First-principles data

Task: estimate the r2SCAN+rVV10 result for the reaction P (adatom) + Si (top layer) → P (top layer) + Si (adatom) (an adatom's exchange into the top layer) on clean Si0.75Ge0.25(001)-2×1, strained to the lattice of Si (−1.0%) (2.36 nm² cell) (remark: one random arrangement of the alloy).
Answer: ΔE_ZPE of activation -0.03 eV and ΔZPE of reaction -0.01 eV

Task: estimate the HSE06 on r2SCAN geometries result for an O atom (bonded to 3 Ga; 3.25 Å from the defect) at an O vacancy holding one H (charge -1; as H on metal; the missing O was bonded to 2 Ga and 2 Zn; nearest metals Ga at 1.4 Å, Ga at 1.7 Å, Ga at 2.1 Å, Ga at 3.0 Å and Ga at 3.6 Å) in amorphous Ga-Zn oxide (Ga:Zn = 5:1) (remark: such values missed their lab check; a learned potential made the glass; metals trap two of the electrons, and in HSE06 such forms are almost never as stable as charge +1; the sign means little, as η is near 1).
Answer: ¹⁷O C_Q -4.42 MHz